Task: estimate the DFT-PBE result for the (110) zinc-blende BAs surface (d_slab = 20.4 Å).
Answer: average nearest-neighbor distance ⟨d_NN⟩ 2.069 Å, slab thickness d between the centres of the outermost atoms 19.07 Å and shortest interatomic distance 2.012 Å